First-principles data

With RPBE//r²SCAN+rVV10, we obtain for the reaction NH2(surface) + 1/2 Br2(g) → Br(surface) + 1/2 N2(g) + H2(g) on restructured a-Si<sub>3</sub>N<sub>4</sub> with NH<sub>2</sub> and NH groups after substituting Br for 1.7 NH<sub>2</sub> groups per nm² (1.16 nm^2 surface supercell) (remark: not checked against measurements; its edge-sharing tetrahedra may be unusually reactive; one patch of a glass that a learned potential made) a mean energy change of the reaction on going from zero to this coverage of -0.08 eV.
Calculations on AlMe3 adsorbed on bare tetragonal SrTiO3(001), SrO-ended (coverage 0.83 per nm², intact) with ωB97M-V//r²SCAN+rVV10 (remark: not checked against measurements; the real surface's reconstruction is left out) yield an adsorption energy with respect to half a free trimethylaluminium dimer of -2.74 eV.
Calculations on an O atom (in C4H10AlO4; bonded to C and O; accepting an H bond from O) of the adsorbed product of the step O-AlMe(OiPr)* + O3 → O-Al(OiPr)(OOOMe)* (earlier: AlMe2(OiPr) monomer binds at O-H and loses Me as CH4) on α-cristobalite SiO2(101) with 4.9 single silanols per nm² (coverage 0.61 per nm²) with r²SCAN ΔSCF on r²SCAN+rVV10 geometries (remark: its lab check passed, but had no case like this; the product may have lower forms; less sure, as electrons probably drifted into a level that the hole pulls down) yield an O 1s core-level binding energy (CLBE, from the surface's pre-adsorption vacuum level, aligned to one measured peak) of 539.64 eV, a binding energy offset of the oxygen 1s photoemission peak from the substrate's own peak of 1.67 eV and a final-state contribution to the O 1s core-level shift relative to the substrate peak of -0.67 eV.
With r²SCAN, we obtain for L12 Zn<sub>3</sub>Nb (remark: not checked against measurements) a specific Sharvin conductance, (001) plane of 0.491 ×10¹⁵ S/m², a specific Sharvin conductance, (110) plane of 0.505 ×10¹⁵ S/m², a specific Sharvin conductance, (111) plane of 0.479 ×10¹⁵ S/m² and a mean ballistic G/A, averaged over all planes of 0.500 ×10¹⁵ S/m².
With r²SCAN on PBEsol geometries, we obtain for randomly placed interstitial C atoms in W (Im-3m) (3.0 per 100 lattice sites) a g(E<sub>F</sub>), electronic density of states per atom at the Fermi level of 0.45 states/(eV atom).
Calculations on the reaction [C2H5S]* + Ru(tmm)(CO)3 → [C2H5S]Ru(tmm)(CO)2* + CO (Ru(tmm)(CO)3 = tricarbonyl(trimethylenemethane)ruthenium) at a full inhibitor layer of ethanethiol (bound by EtSH → C2H5S* + ½ H2; 5.0 per nm²), less one molecule per cell, on bare (100) face of TiN (10 Pa gas pressure, 1.78 nm² cell) with transition-state theory on r²SCAN+rVV10 (remark: not checked against measurements; an unconfirmed saddle; the separated products may be too high; with estimated vibrations) yield a log10 of the net rate per site in s⁻¹ at 150 °C, for this reaction in the absence of competing ones of -10.9, a log10 of the net rate per site in s⁻¹ at 250 °C, for this reaction in the absence of competing ones of -9.2 and a log10 of the net rate per site in s⁻¹ at 350 °C, for this reaction in the absence of competing ones of -8.1.
With r²SCAN+rVV10//rev-vdW-DF2, we obtain for the reaction Mo(CH3NCH2)(N(CH3)2)* → Mo(N(CH3)2)* + CH3NCH2* on Mo(321) (remark: the same calculation in rev-vdW-DF2 missed its lab check) an activation energy (E<sub>a</sub>) relative to the adsorbed reactant state of 0.81 eV.
With transition-state theory on optB88-vdW//r²SCAN+rVV10, we obtain for the reaction MoCl5 → MoCl4* + Cl* at a full inhibitor layer of methanesulfonic acid (bound by MeSO3H + OH* → CH3SO3* + H2O; 3.6 per nm²), less one molecule per cell, on amorphous Al<sub>2</sub>O<sub>3</sub> with 7.2 OH per 100 Å² of surface (10 Pa gas pressure, 1.11 nm² cell) (remark: not checked against measurements; an unconfirmed saddle; one patch of a glass that a learned potential made; the product can fall back, so it assumes a further step that takes 1 s; the slab has a lower form; with estimated vibrations) a log10 of the net rate per site in s⁻¹ at 250 °C, for this reaction in the absence of competing ones of -0.2, a log10 of the net rate per site in s⁻¹ at 400 °C, for this reaction in the absence of competing ones of -3.3 and a log10 of the net rate per site in s⁻¹ at 550 °C, for this reaction in the absence of competing ones of -5.2.
With RPBE//rev-vdW-DF2, we obtain for the surface reaction COH* → CO* + H* on the Si-terminated PtSi(011) surface (axes b < a < c) (remark: not checked against measurements; the surface itself rearranges) a ΔE<sub>r</sub> (each adsorbed species calculated separately) of -1.28 eV.
With HISS, we obtain for N_O in low-density a-InGaZnO<sub>4</sub> (5.53 g/cm³) (nearest neighbors of the original O atom: Zn (1.82 Å), Ga (1.90 Å), In (2.21 Å), In (2.49 Å), E<sub>F</sub> = E<sub>C</sub>, vs. ½N<sub>2</sub> and ½O<sub>2</sub>) (remark: a learned potential made the glass; not checked against measurements, and a related check on crystals missed; one site in one model) an E^f (q = +1) of 7.46 eV and an E^f (q = -1) of 3.32 eV.
With PBEsol+SOC + Landauer transport, we obtain for Si at the Σ7 (321)[-111] symmetric tilt grain boundary in fcc Ir (substituting for Ir, 1.21 solute atoms per nm²) (remark: the same calculation in r2SCAN missed its lab check on pure metals' clean boundaries; may not be converged) an additional specific resistance due to the solute of -0.036 fΩ m², a Sharvin-corrected specific resistance of 0.707 fΩ m², an electron reflection coefficient R (mean) of 57.5 % and a Landauer–Büttiker conductance per unit area of 0.8130 ×10¹⁵ S/m².
Calculations on N substituting for O at a (011)-oriented head-to-tail 90° domain wall in ferroelectric orthorhombic HfO<sub>2</sub> (Pca21) (a twin that exchanges b and c, by the operation (a,c,b), charge -1, defect at (0.25, 0.75, 0.25) of the non-polar parent's cell, O site 3-fold in one domain and 4-fold in the other, one defect per 74 Å² of wall) with r²SCAN on r²SCAN+rVV10 geometries (remark: not checked against measurements; the periodic cell distorts the wall's potential step; the wall slides freely from some places; a deeper place may be missing; uncorrected for its images' field, which can attract the wall) yield a domain-wall binding energy of the defect (positive = bound) of 0.059 eV.